Calculated properties

[HSE06] rhombohedral YOF in R-3m, Ca on Y's site: shortest Ca–F separation, defect charge +2 = 2.21 angstrom, off-center displacement of Ca (charge state +2) = 0.46 angstrom, shortest Ca–O separation, defect charge +1 = 2.24 angstrom, off-center displacement of Ca (charge state +1) = 0.37 angstrom